Formula  Space group  Case  Functional  Remark  Result
Cs₂H₂SSe  P1̄  at 1.5 gigapascals  r2SCAN+D4  -  effective mass of electrons 0.47 m₀
H₄MnAs₃NS₆  R3  +2.25% (0001) biaxial strain, out-of-plane dimension fixed  r2SCAN0  -  maximum atom-resolved spin moment 4.619 μ_B
MoPtPdCu  F-43m  on the lattice of CoPtPdCu  r2SCAN  -  density of states within about 0.2 eV of the Fermi energy 0.965 states/eV per atom; mean Fermi speed 2.623 10⁵ m/s
AgLi₂PSe₄  I4̄2m  -  HSE06  -  theoretical band gap 2.4 eV
CdNi₂Al  P4/mmm  -  r2SCAN  -  formation energy per atom -0.3 eV/atom
YInIr₂O₇  Imma  -  HISS  -  mean atomic volume 11 Å³/atom
La₂Pt₃ZnSb₄  P4̄m2  -  MACE-MPA-0 (machine-learned potential)  without LO-TO splitting  highest Γ-point phonon frequency 185 cm^-1
barium aluminum niobate (Ba₂AlNbO₆)  Fm3̄m  biaxially strained by +1% in the (111) plane  HSE06  -  theoretical band gap 4.5 eV